With transition-state theory on rev-vdW-DF2//r²SCAN+rVV10, we obtain for the reaction O-H* + RuO4 → O-RuO3(OH)* at a full inhibitor layer of 1,2,4-triazole (bound by triazole + OH* → C2H2N3* + H2O; 3.4 per nm²) on amorphous SiO2 with 4.1 OH per nm² (1.45 nm² cell, gas at 10 Pa) (remark: not checked against measurements; an unconfirmed saddle; one patch of a glass that a learned potential made; the product can fall back, so it assumes a further step that takes 1 s; the slab has a lower form; with estimated vibrations) a log10 of the net rate per site in s⁻¹ at 150 °C, ignoring competing reactions of -29.5, a log10 of the net rate per site in s⁻¹ at 250 °C, ignoring competing reactions of -26.2 and a log10 of the net rate per site in s⁻¹ at 350 °C, ignoring competing reactions of -23.9.
With transition-state theory on rev-vdW-DF2//r²SCAN+rVV10, we obtain for the reaction N-[C4H8O]* + Hf(MeCp)2Me(OMe) → N-Hf(MeCp)2(OMe)* + [C4H8O]Me* (Hf(MeCp)2Me(OMe) = methoxo(methyl)bis(methylcyclopentadienyl)hafnium) at a full inhibitor layer of butanal (bound by butanal → C4H8O*; 0.9 per nm²) on amorphous Si3N4 with 4.3 NH2 and 4.3 NH per 100 Å² of surface (1.16 nm² supercell, gas pressure 10 Pa) (remark: not checked against measurements; a structure isn't fully relaxed; from a constrained structure, not a true saddle; its edge-sharing tetrahedra may be unusually reactive; one patch of a glass that a learned potential made; the final products' energy is unknown; the slab has a lower form; with estimated vibrations) a log10 of the net rate per site in s⁻¹ at 150 °C, ignoring competing reactions of -45.0, a log10 of the net rate per site in s⁻¹ at 250 °C, ignoring competing reactions of -37.3 and a log10 of the net rate per site in s⁻¹ at 350 °C, ignoring competing reactions of -32.0.
With transition-state theory on rev-vdW-DF2//r²SCAN+rVV10, we obtain for the reaction Hf(NO3)4 → HfN4O12* (with its ring open) at a full inhibitor layer of acetic acid (bound by AcOH → C2H3O2* + ½ H2; 6.7 per nm²) on clean (111) facet of Cu (1.48 nm² supercell, gas pressure 10 Pa) (remark: not checked against measurements; an unconfirmed saddle; the inhibitors move aside, over an unknown barrier; the product can fall back, so it assumes a further step that takes 1 s; with estimated vibrations) a log10 of the net rate per site in s⁻¹ at 150 °C, ignoring competing reactions of -9.4, a log10 of the net rate per site in s⁻¹ at 250 °C, ignoring competing reactions of -8.1 and a log10 of the net rate per site in s⁻¹ at 350 °C, ignoring competing reactions of -8.8.
Calculations on the reaction Hf(OtBu)4 → Hf(OtBu)3* + OtBu* (Hf(OtBu)4 = tetrakis(tert-butoxo)hafnium) at a full inhibitor layer of pyridine (bound by pyridine → pyridine*; 2.5 per nm²) on clean (0001) facet of Ru (1.57 nm² supercell, gas pressure 10 Pa) with transition-state theory on r²SCAN+rVV10 (remark: not checked against measurements; the inhibitors move aside, over an unknown barrier; the product can fall back, so it assumes a further step that takes 1 s; with estimated vibrations) yield a log10 of the net rate per site in s⁻¹ at 150 °C, ignoring competing reactions of -16.6, a log10 of the net rate per site in s⁻¹ at 250 °C, ignoring competing reactions of -16.8 and a log10 of the net rate per site in s⁻¹ at 350 °C, ignoring competing reactions of -16.9.
With transition-state theory on r²SCAN+rVV10, we obtain for the reaction Hf(NMe2)4 → HfC8H24N4(H)* (in which the surface's O-H bond parts, with what it took from the surface in brackets; Hf(NMe2)4 = tetrakis(dimethylamido)hafnium) at a full inhibitor layer of ethanethiol (bound by EtSH + OH* → C2H5S* + H2O; 3.3 per nm²) on amorphous HfO2 with 6.7 OH per nm² (1.19 nm² cell, gas at 10 Pa) (remark: not checked against measurements; an unconfirmed saddle; one patch of a glass that a learned potential made; the product can fall back, so it assumes a further step that takes 1 s; with estimated vibrations) a log10 of the net rate per site in s⁻¹ at 150 °C, ignoring competing reactions of -5.7, a log10 of the net rate per site in s⁻¹ at 250 °C, ignoring competing reactions of -8.6 and a log10 of the net rate per site in s⁻¹ at 350 °C, ignoring competing reactions of -10.6.
With transition-state theory on rev-vdW-DF2//r²SCAN+rVV10, we obtain for the reaction [C2H5O]* + Mo(CO)6 → [C2H5O]Mo(CO)5* + CO at a full inhibitor layer of ethanol (bound by EtOH + OH* → C2H5O* + H2O; 5.4 per nm²) on amorphous Al2O3 with 7.2 OH per 100 Å² of surface (1.11 nm² supercell, gas pressure 10 Pa) (remark: not checked against measurements; one patch of a glass that a learned potential made; the slab has a lower form; with estimated vibrations) a log10 of the net rate per site in s⁻¹ at 150 °C, ignoring competing reactions of -18.3, a log10 of the net rate per site in s⁻¹ at 250 °C, ignoring competing reactions of -14.9 and a log10 of the net rate per site in s⁻¹ at 350 °C, ignoring competing reactions of -12.5.
Calculations on the reaction Hf(NEtMe)4 → Hf(NEtMe)3* + NEtMe* (Hf(NEtMe)4 = tetrakis(ethylmethylamido)hafnium) on bare TiN(100) (1.16 nm² cell, gas at 10 Pa) with transition-state theory on rev-vdW-DF2//r²SCAN+rVV10 (remark: this method missed its lab check on sticking probabilities; crowded by its periodic images; the product can fall back, so it assumes a further step that takes 1 s; with estimated vibrations) yield a log10 of the net rate per site in s⁻¹ at 150 °C, ignoring competing reactions of -4.6, a log10 of the net rate per site in s⁻¹ at 250 °C, ignoring competing reactions of -3.9, a log10 of the net rate per site in s⁻¹ at 350 °C, ignoring competing reactions of -6.0 and a log10 of the net rate per site in s⁻¹ at 450 °C, ignoring competing reactions of -8.2.
Calculations on the reaction [C2H3O2]* + Ta(NMe2)5 → NMe2* + [C2H3O2]Ta(NMe2)4* (Ta(NMe2)5 = pentakis(dimethylamido)tantalum) at a full inhibitor layer of acetic acid (bound by AcOH → C2H3O2* + ½ H2; 7.4 per nm²) on clean (110) facet of W (1.48 nm² supercell, gas pressure 10 Pa) with transition-state theory on optB88-vdW//r²SCAN+rVV10 (remark: not checked against measurements; a surface atom is drawn up, over an unknown barrier; from a constrained structure, not a true saddle; the final products' energy is unknown; with estimated vibrations) yield a log10 of the net rate per site in s⁻¹ at 150 °C, ignoring competing reactions of -88.9, a log10 of the net rate per site in s⁻¹ at 250 °C, ignoring competing reactions of -73.1 and a log10 of the net rate per site in s⁻¹ at 350 °C, ignoring competing reactions of -62.3.
Calculations on the reaction Mo(NtBu)2(NMe2)2 → Mo(NtBu)2(NMe2)* + NMe2* (Mo(NtBu)2(NMe2)2 = bis(tert-butylimido)bis(dimethylamido)molybdenum) at a full inhibitor layer of bis(dimethylamino)dimethylsilane (bound by SiMe2(NMe2)2 → SiC6H17N2* + ½ H2; 2.0 per nm²) on bare Mo(110) (1.54 nm² cell, gas at 10 Pa) with transition-state theory on optB88-vdW//r²SCAN+rVV10 (remark: not checked against measurements; a higher saddle may lie on the way; a product has no bond to the surface, and might desorb; an unconfirmed saddle; the inhibitors move aside, over an unknown barrier; with estimated vibrations) yield a log10 of the net rate per site in s⁻¹ at 150 °C, ignoring competing reactions of -36.0, a log10 of the net rate per site in s⁻¹ at 250 °C, ignoring competing reactions of -30.6 and a log10 of the net rate per site in s⁻¹ at 350 °C, ignoring competing reactions of -26.8.